First-principles data

Crystal	Space group	Case	Functional	Remark	Result	measured
RhCo4	P-6m2	Ru substituting for Rh, 25% Ru	r2SCAN+rVV10	-	D(E) averaged from about 0.4 eV below to about 0.4 eV above EF 0.873 states/eV per atom; electron spin polarization in an energy window around EF -51.85 %; total magnetic moment per cell 31.09 Bohr magnetons; maximum atom-resolved spin moment 2.098 Bohr magnetons	-
Ni₃PtFe₃Mn(110) slab	No. 99	7.3 Å thick layer	r2SCAN	-	magnetization M 1.98 μB/atom	-
Si₄C	No. 5	neutral missing C atom (v_C), 40-site supercell	HSE06	-	calculated largest spacing between adjacent energy levels near the Fermi level 0.346 eV; calculated E_gap (HOMO-LUMO) 0.346 eV	Si0.8C0.2 (alloy, amorphous): band gap = 2.0 eV (film, plasma-deposited from SiH4 and C2H4)
perovskite GaYO₃(001) slab	-	7.9 Å thick layer	PBEsol	-	ionisation energy 6.11 eV	-
Y3Sc4InN8	R3m	neutral N vacancy (site 3 of 8), 48-atom cell	HSE06	doubtful	calculated largest spacing between adjacent energy levels near the Fermi level 0.773 eV	-
Al₃CuRu₂	No. 129	neutral B interstitial defect (Bᵢ), 24-site supercell	LDA	-	D(E) averaged from about 0.4 eV below to about 0.4 eV above EF 0.363 states/eV per atom	-
BaAg2SiSe2Te2	C2	neutral Ba vacancy, 32-atom cell	HSE06	-	calculated largest spacing between adjacent energy levels near the Fermi level 1.254 eV; calculated E_gap (HOMO-LUMO) 0.000 eV	-
Ga₂NiFe₄	No. 166	neutral C interstitial defect (Cᵢ), 28-site supercell	r2SCAN	doubtful	total magnetic moment per cell 38.96 Bohr magnetons	-
Tl2ZnSnSe4	I-42m	-	r2SCAN	-	calculated lowest direct bandgap 0.899 eV	-
HfTaSe3Te	P3m1	-	HSE03	-	D(E) averaged from about 0.4 eV below to about 0.4 eV above EF 0.326 states/eV per atom	-
Ti3VC2Sb2	P3m1	-	PET-OMAD-S (machine-learned potential)	-	modulus of rigidity (Hill average) 80.65 GPa; Hill Young's modulus EH 205.2 GPa; elastic tensor component C11 241.3 GPa; elastic tensor component C12 107.2 GPa; elastic tensor component C13 98.40 GPa; elastic tensor component C33 260.0 GPa	-
Ga₃Sc₁₀As₃	No. 189	-	r2SCAN+SOC	-	D(E) averaged from about 0.4 eV below to about 0.4 eV above EF 0.632 states/eV per atom	-
Sc₃C₂	No. 167	substitutional Lu impurity at the Sc site (Lu_Sc), sublattice concentration 1/18	SevenNet-l3i5 (machine-learned potential)	-	substitutional energy 0.26 eV	-
Co₂RuMgC	No. 123	neutral missing Mg atom (v_Mg), pure-element reservoirs, 30-atom supercell	PBEsol	-	formation enthalpy 3.24 eV	-
Fe₄MoTa	No. 216	-	r2SCAN	-	D(E) averaged from about 0.4 eV below to about 0.4 eV above EF 0.764 states/eV per atom; electron spin polarization in an energy window around EF 9.94 %; maximum atom-resolved spin moment 2.471 Bohr magnetons	-
Ti₂Hf₃Sc₃N₈	No. 166	-	SevenNet-0 (machine-learned potential)	-	enthalpy of formation -1.89 eV per atom	-
O3-cobalt(IV) oxide	-	-	rVV10	-	magnetization M 0.30 μB/atom	-
BiSn₃In₄Au₄	No. 6	-	PET-MAD-S 1.6 (machine-learned potential)	-	volume 24.9 Å^3/atom	-
GaRu₂V	No. 225	substitutional Mn impurity at the Ru site (Mn_Ru), sublattice concentration 1/16	r2SCAN	-	a-axis length 5.961 Å; ⟨dNN⟩ (dopant site, 8-fold coordination) 2.535 Å; change in average atomic volume -0.623 %	-
Rh₂MgSi	No. 123	substitutional Zn impurity at the Mg site (Zn_Mg), sublattice concentration 1/8	WC	-	D(E) averaged from about 0.4 eV below to about 0.4 eV above EF 0.343 states/eV per atom	-
Ir₂YO₆	No. 162	-	PBEsol	not the ground state	lowest optical phonon frequency at Γ (imaginary shown as negative) 134.2 cm^-1	-
CuV₁₂Ge₃	No. 47	neutral missing vanadium atom (Va_V) (site 3 of 5), 32-site supercell	r2SCAN	-	maximum host-atom displacement Δr_max 0.152 Å	-
TaPd2	Immm	Sn substituting for Ta, 1 in 9	optB88-vdW	doubtful: it includes the strain energy of another functional's geometry	substitutional energy 1.19 eV	-
GaPt₅Mg	No. 123	substitutional Al impurity at the Ga site (Al_Ga), sublattice concentration 1/4	PBEsol	-	substitutional energy -0.65 eV	-